Q: What does r²SCAN give for cubic Cd1 Cs2 F6 Zn1 (#225) (remark: doubtful)?
A: The hole mass (harmonic mean over directions) is 1.134 m_e.